Calculations on Al$_2$SeSCl$_2$ (space group P$\bar{1}$) with rVV10 yield a formation energy of -1.3 eV/atom.

With HSE06, we obtain for ZnGeN2 (space group I-42d) a formation energy of -0.2 eV/atom.

Calculations on MgHg$_4$SeTe$_4$ (space group Imm2) with r2SCAN yield a formation energy of -0.4 eV/atom.

Calculations on YInF6 (space group Fm-3m) with HSE06 yield a formation energy of -3.5 eV/atom.

Calculations on AgBa2Br5 (space group C2/c) with r2SCAN yield a formation energy of -2.1 eV/atom.

With PBEsol, we obtain for Zn$_3$SnSeTe$_3$ (space group P4/mmm) a formation energy of -0.2 eV/atom.

Calculations on CuZn$_2$BS$_4$ (space group I$\bar{4}$) with SevenNet-l3i5 (machine-learned potential) yield a formation energy of -0.6 eV/atom.

Calculations on CuBi$_2$ReO$_6$ (space group C2/m) with optB88-vdW (remark: doubtful: it includes the strain energy of another functional's geometry) yield a formation energy of -1.3 eV/atom.

With BEEF-vdW, we obtain for MnGaP$_2$O$_8$ (space group C2) a formation energy of -2.1 eV/atom.

With r2SCAN+D3(BJ)-ATM+SOC, we obtain for V$_4$ZnAlN$_2$ (space group P$\bar{6}$m2) a formation energy of -0.8 eV/atom.

Calculations on La2WN4 (space group Fddd) with LDA yield a formation energy of -1.5 eV/atom.

Calculations on WTa$_2$Mo$_3$ (space group Cmm2) with LDA yield a formation energy of 0.0 eV/atom.

With PBEsol, we obtain for TiPtCuAl (space group F$\bar{4}$3m) a formation energy of -0.7 eV/atom.

With LDA, we obtain for HfTi2Ru3Al6 (space group Imm2) a formation energy of -0.6 eV/atom.

Calculations on Sn$_2$Si$_3$Ge$_3$ (space group Cm) with PBEsol yield a formation energy of 0.1 eV/atom.

Calculations on LaCo$_2$Al$_2$B (space group P4/mmm) with PET-OMat-S (machine-learned potential) yield a formation energy of -0.4 eV/atom.

Calculations on BaPdAgSnGe (space group Imm2) with r2SCAN yield a formation energy of -0.5 eV/atom.

Calculations on La$_2$YLuPSbBi$_2$ (space group Pm) with PBEsol yield a formation energy of -1.1 eV/atom.

With TPSS, we obtain for YNiAs (space group P6$_3$/mmc) a formation energy of -1.1 eV/atom.

With AM05, we obtain for Mg$_5$Zn$_2$O$_7$ (space group I4/mmm) (remark: doubtful: it includes the strain energy of another functional's geometry) a formation energy of -2.4 eV/atom.

Calculations on WSiC$_2$ (space group P6$_3$mc) with PBEsol yield a formation energy of 0.3 eV/atom.

Calculations on KAuS$_3$ (space group C2/c) with PET-OMat-S (machine-learned potential) yield a formation energy of -0.5 eV/atom.

With HSE06+D3(BJ), we obtain for Sb$_4$S$_3$SeTe$_2$ (space group R3m) a formation energy of -0.2 eV/atom.

With PET-MAD-S 1.6 (machine-learned potential), we obtain for Au$_2$CdSnS$_3$Se (space group Cm) a formation energy of -0.3 eV/atom.